Compound	Symmetry	Theory	Remark	Formation energy [eV/atom]
Cs$_{3}$TlF$_{4}$	R3m	r2SCAN+D3(BJ)-ATM	-	-2.65
BaSrCu$_{2}$	P4/mmm	PBEsol+D3(BJ)	doubtful: it includes the strain energy of another functional's geometry	0.17